DFT results

According to DFT (r2SCAN), hexagonal YbGa$_2$N$_2$ [#194] has a magnetic moment of 0.00 μB/atom.
At the DFT (r2SCAN) level, the (011) surface of Co2TiO6 [P21/c] shows a surface energy of 1.35 J/m2.
At the r2SCAN, Reuss's bound at 300 K level, LiCa3Al6O12 [P63mc] shows a Reuss bulk modulus at 300 K by r2SCAN of 50.1 GPa.
At the hybrid DFT (HSE06) level, orthorhombic Ti$_2$TeO$_6$ [#60] shows a formation energy of -2.38 eV/atom.
According to perturbation theory (r2SCAN), MgSb2O4 [P42/mbc] (temperature: 900, bands: hse06, carriers: holes, doping: 19) has an electronic permittivity, as AMSET was given it of 4.2.
According to r2SCAN+rVV10, trigonal W$_4$As$_2$Se$_{11}$ [#143] has a density of 6.87 g/cm³, an energy above competing phases of 37 meV/atom and a cohesive energy of 4.52 eV/atom.
According to r2SCAN with the coupling to phonons, Zr2H3S2 [R3m] (spin-orbit: if heavy) has a Sommerfeld coefficient γ in r2SCAN, with any correction for spin-orbit coupling of 22.76 mJ/(mol K²).
At the DFT (r2SCAN) level, rhombohedral TlScTe$_2$ [#166] (temperature: 300) shows a lattice thermal conductivity in its best direction at 300 K by the Boltzmann equation in r2SCAN of 1.19 W/(m K), a mean lattice thermal conductivity with one isotope of each element at 300 K by the Boltzmann equation in r2SCAN of 1.09 W/(m K), a share of the heat-carrying phonons' scattering that is by four-phonon collisions at 300 K by the Boltzmann equation in r2SCAN of 19.5 %, a free path beyond which half of the heat is carried at 300 K by the Boltzmann equation in r2SCAN of 7.8 nm, a lattice thermal conductivity along a at 300 K by the Boltzmann equation in r2SCAN of 1.19 W/(m K) and a lattice thermal conductivity along b at 300 K by the Boltzmann equation in r2SCAN of 1.19 W/(m K).
At the HSEsol level, cubic PbGa$_4$S$_4$ [#205] shows a calculated least direct gap of 2.35 eV, a calculated band gap with spin-orbit coupling of 2.20 eV, a density of 5.10 g/cm³ and an energy above competing phases of 52 meV/atom.
At the DFT (r2SCAN) level, orthorhombic Mn$_2$Fe$_3$Al$_3$ [#65] shows a magnetic moment of 1.58 μB/atom.
At the DFT (LDA) level, tetragonal Au$_2$Be [#139] shows a volume of 13.6 Å³/atom.
At the DFT (r2SCAN) level, tetragonal ZnBeTe$_2$ [#115] shows a formation energy of -0.50 eV/atom.
At the r2SCAN+rVV10 level, trigonal CoSc$_2$Ta$_3$O$_6$F$_{12}$ [#147] (remark: the magnetic order is undecided) shows a largest atomic moment of 3.15 μB and a magnetisation of 0.14 T.
According to DFT (r2SCAN), Bi3Al5O12 [Ia-3d] has a density of 6.86 g/cm³, an energy above competing phases of 59 meV/atom and a cohesive energy of 5.46 eV/atom.
At the DFT (r2SCAN) level, trigonal ordered NaMg$_{0.5}$Cd$_{0.5}$P [#156] shows a shear modulus of 32 GPa and a Young's modulus of 78 GPa.
According to DFT (r2SCAN), triclinic ordered Ba$_{0.5}$Sr$_{1.5}$SiO$_4$ [#2] has a shear modulus of 44 GPa and a Young's modulus of 114 GPa.
According to DFT (r2SCAN), trigonal LaTiTaO$_6$ [#149] has a volume of 13.5 Å³/atom.
At the DFT (r2SCAN) level, the (211) surface of ScNi [Pm-3m] (no spin) shows a work function of 3.30 eV.
At the hybrid DFT (HSE06) level, LaBiMgSiO6 [P21] shows a calculated band gap of 5.04 eV.
At the anisotropic Eliashberg theory in r2SCAN level, Zr2Mo2C3 [C2/m] (spin-orbit: if heavy) shows a superconducting temperature by anisotropic Eliashberg theory in r2SCAN, with any correction for spin-orbit coupling of 2.0 K.
At the r2SCAN+rVV10 level, TiTaS4 [P2/m] shows a density of 5.10 g/cm³, an energy above competing phases of 0 meV/atom, a cohesive energy of 5.63 eV/atom and a states at Fermi level of 0.37 per eV per atom.
At the DFT (r2SCAN) level, tetragonal TlBa$_2$PbTi$_2$Nb$_2$O$_{12}$ [#115] shows a magnetic moment of 0.00 μB/atom.
According to r2SCANh, orthorhombic Cs$_2$LuGaO$_4$ [#36] has a magnetic moment of 0.00 μB/atom.
At the r2SCAN+rVV10 level, Pb2SnGeTe4 [Cm] shows a formation energy of -0.30 eV/atom.